Simulation summary

Compound, Space group, measured, Functional, Shear modulus μ [GPa], Young's modulus of elasticity [GPa], Poisson's ratio, D_calc [g/cm3], Inverse volume compressibility [GPa], AU
Y2Ru2Sn2C, C2/m, -, DFT-r2SCAN, 43.4, 114, 0.32, 7.46, 102, 0.91
Ca2LaInO, P4/mmm, -, DFT-r2SCAN, 44.1, 106, 0.21, 4.79, 60.4, 0.24
KLi6IrO6, R-3m, -, DFT-r2SCAN, 51.9, 133, 0.28, 4.48, 101, 0.63
U2IrC2 (uranium iridium carbide), "I4/mmm, no. 139", -, DFT-r2SCAN, 60.3, 163, 0.35, 15, 178, 1.6
intermetallic LaZrIn6, "P4/mmm, no. 123", -, DFT-r2SCAN, 29.0, 75.8, 0.31, 7.74, 65.9, 0.01
TaNbIr2, P4/mmm, -, DFT-r2SCAN, 112, 297, 0.33, 17.2, 283, 0.78
PtRh2Te6 (platinum rhodium telluride), "P-31m, no. 162", -, r2SCAN+rVV10, 28.2, 73.0, 0.30, 8.84, 55.0, 0.67
intermetallic MgHf2Zn6, "P6/mmm, no. 191", -, DFT-r2SCAN, 65.7, 162, 0.23, 8.64, 101, 0.10
intermetallic TiCu2Zn3, "P4/mmm, no. 123", -, DFT-r2SCAN, 57.6, 150, 0.30, 7.66, 127, 2.2
perovskite NdRhO3, -, -, DFT-r2SCAN, 70.5, 189, 0.34, 8.05, 199, 1.0
Ba3P4O13, P-1, Ba3P4O13 (phase not stated): density 4.1 g/cm³ (Eu-doped), DFT-r2SCAN, 24.9, 64.3, 0.29, 4.06, 49.2, 1.5
Ir5ZnGa4, P4/mmm, -, DFT-r2SCAN, 95.4, 253, 0.33, 15.8, 245, 0.01
Sr2PdInO6 (strontium palladium indium oxide), "P21/c, no. 14", -, DFT-r2SCAN, 57.5, 153, 0.33, 6.24, 147, 0.12
YPtF7, P21/c, -, DFT-r2SCAN, 32.6, 82.1, 0.26, 5.51, 54.6, 2.3
SrZrAs2 (strontium zirconium arsenide), "R-3m, no. 166", -, r2SCAN+rVV10, 49.3, 121, 0.23, 5.52, 74.8, 0.92
Ca4TiN4 (calcium titanium nitride), "P-1, no. 2", -, DFT-r2SCAN, 48.4, 125, 0.29, 3.11, 95.3, 0.60
Gd3InN (gadolinium indium nitride), "Pm-3m, no. 221", -, DFT-r2SCAN, 60.1, 146, 0.22, 8.60, 86.3, 0.00
VNi6Sb, P4/mmm, -, DFT-r2SCAN, 83.0, 220, 0.32, 9.27, 205, 0.37
C10H24Mn2O14, P-1, -, r2SCAN+rVV10, 11.7, 30.5, 0.30, 1.85, 19.8, 4.1
intermetallic CuGa4, "Cmmm, no. 65", -, DFT-r2SCAN, 15.7, 44.1, 0.41, 6.67, 77.5, 16
intermetallic BaLaPd4In2, "P-6m2, no. 187", -, DFT-r2SCAN, 25.6, 67.7, 0.32, 8.07, 61.0, 0.38
intermetallic MnFeAl2, "I4/mmm, no. 139", -, DFT-r2SCAN, 70.2, 176, 0.25, 5.11, 119, 2.9
intermetallic YbCuBi, "P63/mmc, no. 194", -, DFT-r2SCAN, 28.9, 73.6, 0.27, 10.4, 47.9, 0.56
InPSe2S2, "C2, no. 5", -, r2SCAN+rVV10, 13.4, 34.1, 0.27, 3.93, 24.0, 2.3